Calculated properties

Crystal	System	Method	Remark	Result
a-SiO2 (4.1 OH/nm²)	RuO4 adsorbed on a full inhibitor layer of acetic acid (bound by AcOH + OH* → C2H3O2* + H2O; 3.4 per nm²), less one molecule per cell,, 1.45 nm² cell, gas at 10 Pa	transition-state theory on HSE06-D3(BJ)//r2SCAN+rVV10	not checked against measurements; one patch of a glass that a learned potential made; the slab has a lower form; with estimated vibrations	log10 of the equilibrium fractional coverage of the molecular (non-dissociated) precursor state at 250 °C, ignoring its reactions -7.0
bare TiN(100) surface	RuO4 adsorbed on a full inhibitor layer of HCOOH (bound by HCOOH → CHO2* + ½ H2; 5.6 per nm²), less one molecule per cell,, 1.78 nm² cell, gas at 10 Pa	transition-state theory on rev-vdW-DF2//r2SCAN+rVV10	not checked against measurements; with estimated vibrations	log10 of the equilibrium fractional coverage of the molecular (non-dissociated) precursor state at 250 °C, ignoring its reactions 0.0
amorphous Si3N4 with 4.3×10¹⁴ cm⁻² NH2 and 4.3×10¹⁴ cm⁻² NH	Mo(CO)6 adsorbed on a full inhibitor layer of hexafluoroacetylacetone (enol) (bound by Hhfac + NH2* → C5HO2F6* + NH3; 1.7 per nm²), less one molecule per cell,, 1.16 nm² cell, gas at 10 Pa	transition-state theory on r2SCAN+rVV10	not checked against measurements; one patch of a glass that a learned potential made; the slab has a lower form; with estimated vibrations	log10 of the equilibrium fractional coverage of the molecular (non-dissociated) precursor state at 250 °C, ignoring its reactions -6.4
bare W(110) slab	MoO2Cl2 adsorbed on a full inhibitor layer of dichlorodimethylsilane (bound by SiMe2Cl2 → SiC2H6* + 2 Cl*; 2.0 per nm²), 1.48 nm² cell, gas at 10 Pa	transition-state theory on optB88-vdW//r2SCAN+rVV10	not checked against measurements; the inhibitors move aside, over an unknown barrier; with estimated vibrations	log10 of the equilibrium fractional coverage of the molecular (non-dissociated) precursor state at 400 °C, ignoring its reactions 0.0
a-Ta2O5 (4.7 OH/nm²)	Mo(C6H6)2 adsorbed, 1.27 nm² cell, gas at 10 Pa	transition-state theory on HSE06-D3(BJ)//r2SCAN+rVV10	not checked against measurements; a structure isn't fully relaxed; one patch of a glass that a learned potential made; the slab has a lower form	log10 of the equilibrium fractional coverage of the molecular (non-dissociated) precursor state at 250 °C, ignoring its reactions -0.8
a-Al2O3 (7.2 OH/nm²)	Mo(CO)6 adsorbed on a full inhibitor layer of HCOOH (bound by HCOOH + OH* → CHO2* + H2O; 4.5 per nm²), less one molecule per cell,, 1.11 nm² cell, gas at 10 Pa	transition-state theory on ωB97M-V//r2SCAN+rVV10	not checked against measurements; one patch of a glass that a learned potential made; the slab has a lower form; with estimated vibrations	log10 of the equilibrium fractional coverage of the molecular (non-dissociated) precursor state at 250 °C, ignoring its reactions -6.2
bare Pt(111) slab	MoO2Cl2 adsorbed on a full inhibitor layer of trimethoxy(propyl)silane (bound by Si(nPr)(OMe)3 → SiC6H15O3* + ½ H2; 1.8 per nm²), less one molecule per cell,, 1.67 nm² cell, gas at 10 Pa	transition-state theory on optB88-vdW//r2SCAN+rVV10	not checked against measurements; with estimated vibrations	log10 of the equilibrium fractional coverage of the molecular (non-dissociated) precursor state at 400 °C, ignoring its reactions -2.1
a-HfO2 (6.7 OH/nm²)	1-hexene adsorbed, 1.19 nm² cell, gas at 10 Pa	transition-state theory on ωB97M-V//r2SCAN+rVV10	not checked against measurements; one patch of a glass that a learned potential made	log10 of the equilibrium fractional coverage of the molecular (non-dissociated) precursor state at 250 °C, ignoring its reactions -4.5